Formula & Method & Remark & Energy of dissociation at 0 K [eV] \\
\hline
the gas-phase dissociation AsOF⁺ → AsF⁺ + O & ωB97M-V//ωB97X-D3(BJ) & not checked against measurements & 3.46 \\